Computed values

Conduction-band electrons in 1T-hafnium disulfide (P-3m1) was studied in HSE06 with spin–orbit coupling, where its Seebeck coefficient at 300 K (doping 1e+18 per cm³) equals -605 μV/K, its Seebeck coefficient at 300 K (doping 1e+19 per cm³) equals -408 μV/K, its Seebeck coefficient at 300 K (doping 1e+20 per cm³) equals -220 μV/K and its Seebeck coefficient at 300 K (doping 1e+21 per cm³) equals -84 μV/K.
Conduction-band electrons in scandium tantalate (P2_1/c) was studied in HSE06 with spin–orbit coupling, where its Seebeck coefficient at 300 K (doping 1e+18 per cm³) equals -513 μV/K, its Seebeck coefficient at 300 K (doping 1e+19 per cm³) equals -318 μV/K, its Seebeck coefficient at 300 K (doping 1e+20 per cm³) equals -148 μV/K and its Seebeck coefficient at 300 K (doping 1e+21 per cm³) equals -32 μV/K.
Within r²SCAN with spin–orbit coupling, holes in PdBaF4 (I4/mcm) (remark: The undoped crystal's own electrons and holes change the coefficient by 10 μV/K or more up to 10¹⁸ per cm³ at 900 K, and the second set's often at heavier doping and lower temperature too. Those values hang on the gap, and on giving electrons and holes the same relaxation time. r2SCAN usually makes a gap too narrow. HSE06 gives these bands a gap of 3.75 eV; The holes are so heavy that they may hop rather than move in bands, which the calculation assumes) is found to have a Seebeck coefficient at 300 K (doping 1e+18 per cm³) of 819 μV/K, a Seebeck coefficient at 300 K (doping 1e+19 per cm³) of 620 μV/K, a Seebeck coefficient at 300 K (doping 1e+20 per cm³) of 422 μV/K and a Seebeck coefficient at 300 K (doping 1e+21 per cm³) of 223 μV/K.
Conduction-band electrons in aluminum vanadate (C222_1) was studied in HSE06 with spin–orbit coupling, where its Seebeck coefficient at 300 K (doping 1e+18 per cm³) equals -737 μV/K, its Seebeck coefficient at 300 K (doping 1e+19 per cm³) equals -539 μV/K, its Seebeck coefficient at 300 K (doping 1e+20 per cm³) equals -342 μV/K and its Seebeck coefficient at 300 K (doping 1e+21 per cm³) equals -158 μV/K.
Conduction-band electrons in HfScCuS4 (Imma) was studied in r²SCAN with spin–orbit coupling (remark: The undoped crystal's own electrons and holes change the coefficient by 10 μV/K or more up to 10¹⁸ per cm³ at 300 K, up to 10¹⁹ at 600 K and up to 10¹⁹ at 900 K, and the second set's often at heavier doping and lower temperature too. Those values hang on the gap, and on giving electrons and holes the same relaxation time. r2SCAN usually makes a gap too narrow. HSE06 gives these bands a gap of 0.89 eV), where its Seebeck coefficient at 300 K (doping 1e+18 per cm³) equals -270 μV/K, its Seebeck coefficient at 300 K (doping 1e+19 per cm³) equals -125 μV/K and its Seebeck coefficient at 300 K (doping 1e+20 per cm³) equals -43 μV/K.
Conduction-band electrons in potassium hydride (Fm-3m) was studied in r²SCAN with spin–orbit coupling, where its Seebeck coefficient at 300 K (doping 1e+18 per cm³) equals -539 μV/K, its Seebeck coefficient at 300 K (doping 1e+19 per cm³) equals -343 μV/K, its Seebeck coefficient at 300 K (doping 1e+20 per cm³) equals -159 μV/K and its Seebeck coefficient at 300 K (doping 1e+21 per cm³) equals -43 μV/K.
Conduction-band electrons in InYS2 (R3m) was studied in HSE06 with spin–orbit coupling, where its Seebeck coefficient at 300 K (doping 1e+18 per cm³) equals -570 μV/K, its Seebeck coefficient at 300 K (doping 1e+19 per cm³) equals -374 μV/K, its Seebeck coefficient at 300 K (doping 1e+20 per cm³) equals -200 μV/K and its Seebeck coefficient at 300 K (doping 1e+21 per cm³) equals -98 μV/K.
Holes in ordered Ge0.5Si0.5S2 (I-4) was studied in r²SCAN with spin–orbit coupling, where its Seebeck coefficient at 300 K (doping 1e+18 per cm³) equals 666 μV/K, its Seebeck coefficient at 300 K (doping 1e+19 per cm³) equals 468 μV/K, its Seebeck coefficient at 300 K (doping 1e+20 per cm³) equals 278 μV/K and its Seebeck coefficient at 300 K (doping 1e+21 per cm³) equals 128 μV/K.